ZrCu$_{2}$Si (space group P6$_{3}$/mmc) by r²SCAN -> average DOS within approximately ±0.2 eV of the Fermi level 0.145 states/eV per atom
Ir$_{7}$Sn (space group Fm$\bar{3}$m) by HSE (remark: doubtful) -> average DOS within approximately ±0.2 eV of the Fermi level 0.733 states/eV per atom
Zr2MoAg (space group P4/mmm) by r²SCAN -> average DOS within approximately ±0.2 eV of the Fermi level 0.817 states/eV per atom, average Fermi velocity 3.968 10⁵ m/s
YIn$_{4}$ (space group P2$_{1}$/m) by PBEsol+SOC -> average DOS within approximately ±0.2 eV of the Fermi level 0.418 states/eV per atom
ScZrN (space group P-6m2) by r²SCAN -> average DOS within approximately ±0.2 eV of the Fermi level 0.337 states/eV per atom
anti-CdI2-type CTa$_{2}$, under 7.5 GPa by r²SCAN -> average DOS within approximately ±0.2 eV of the Fermi level 0.219 states/eV per atom, average Fermi velocity 5.045 10⁵ m/s
InCu$_{5}$ (space group P$\bar{3}$m1), lattice parameters set to AgCu$_{5}$ values by TM -> average DOS within approximately ±0.2 eV of the Fermi level 0.278 states/eV per atom
Pb$_{2}$CGe (space group R3m), -1.5% axial strain in the [0001] direction by WC -> average DOS within approximately ±0.2 eV of the Fermi level 0.224 states/eV per atom, average Fermi velocity 5.485 10⁵ m/s